At the PET-OMat-S (machine-learned potential) level, Ag4Cu4Ni (I4/mmm, no. 139) shows an elastic constant C44 of 58.55 GPa, a Hill-averaged Poisson ratio of 0.380, a polycrystalline longitudinal sound velocity of 4.062 km/s, a polycrystalline transverse sound velocity of 1.785 km/s and an elastic Debye temperature θD of 246.8 K.
According to EAM (force field), Ag3AlCo3 (R3m, no. 160) has an elastic constant C44 of 42.60 GPa, a Hill-averaged Poisson ratio of 0.342, a polycrystalline longitudinal sound velocity of 4.849 km/s, a polycrystalline transverse sound velocity of 2.379 km/s and an elastic Debye temperature θD of 325.8 K.